Computed values

1. Pb6Se3STe2 in C2: DFT-r2SCAN enthalpy of mixing ΔH_mix from the Immm end members Pb3S2Te and Pb3Se2Te 1.220 meV per atom